Computed values

H2S on the hydroxylated (111) surface of cubic bixbyite Y2O3, 3.1 bridging OH nm⁻², coverage 0.52 per nm², reacted: split into SH (on Y) and H (on O), 1 S-H bond opened
functional: rev-vdW-DF2//r2SCAN+rVV10
remark: not checked against measurements; other products may be lower
E_ads for reactive adsorption from the gas phase (negative if exothermic): -1.78 eV

HF adsorbed on the clean, buckled-dimer Si(100)-p(2×2) surface, coverage 0.85 per nm², reacted: split into F (on Si) and H (on Si), 1 F-H bond opened
functional: RPBE-D3//r2SCAN+rVV10
remark: the same calculation in r2SCAN+rVV10 missed its lab check; other products may be lower
E_ads for reactive adsorption from the gas phase (negative if exothermic): -2.59 eV

MoF6 adsorbed on amorphous SiO2 with 2.1 OSiMe3 and 2.1 OH per nm², coverage 0.69 per nm², reacted: split into MoCH3F5 (with CH3 from the surface, unbound) and F (on Si), 1 Mo-F bond opened
functional: HSE06-D3//r2SCAN+rVV10
remark: not checked against measurements; one small patch, and a learned potential made the glass; the surface is metastable, as it has a lower form; other products may be lower
E_ads for reactive adsorption from the gas phase (negative if exothermic): -1.00 eV

atomic H adsorbed on GaN(0001), with H on three in four of the top Ga atoms, coverage 0.95 per nm², reacted: H2 (with H from the surface, unbound)
functional: ωB97M-V//r2SCAN+rVV10
remark: not checked against measurements; the slab has an unscreened polarization field; other products may be lower
E_ads for reactive adsorption from the gas phase (negative if exothermic): -1.23 eV

NF3 on Ru(0001) precovered with 0.25 ML O in hcp sites, (2×2) cell, coverage 0.99 per nm², reacted: split into NF (on Ru) and 2 × F (on Ru), 2 F-N bonds opened
functional: rev-vdW-DF2
remark: not checked against measurements; other products may be lower
E_ads for reactive adsorption from the gas phase (negative if exothermic): -5.26 eV

AlMe2(OiPr) adsorbed on Si0.5Ge0.5(100)-(2×1), with one H on each dimer atom, coverage 0.82 per nm², reacted: its O on 1 Si, its Al on 1 Ge, inserted into a surface bond, and in the surface 1 Ge-Si bond opened
functional: HSE06-D3//r2SCAN+rVV10
remark: not checked against measurements; one random arrangement of the alloy; counts from the monomer, though the vapour can be largely dimers; other products may be lower
E_ads for reactive adsorption from the gas phase (negative if exothermic): -1.32 eV

F2 adsorbed on TiN(111), with a full layer of O in the places of the next N, and H on one O in three, coverage 1.08 per nm², reacted: split into 2 × F (on Ti), 1 F-F bond opened
functional: rev-vdW-DF2
remark: not checked against measurements; an idealized termination
E_ads for reactive adsorption from the gas phase (negative if exothermic): -7.55 eV

TiCl4 adsorbed on fluorinated α-Al2O3(1-102) with 8.2 terminal F and 8.2 bridging F per nm², coverage 0.82 per nm², reacted: split into TiCl3 (on F) and Cl (on Al), 1 Ti-Cl bond opened
functional: HSE06-D3//r2SCAN+rVV10
remark: not checked against measurements; the surface is metastable, as it has a lower form; other products may be lower
E_ads for reactive adsorption from the gas phase (negative if exothermic): -2.51 eV